compound	space group	theory	theoretical smallest direct gap [eV]
Ag2AlBSe4	I-4	DFT (r2SCAN)	1.851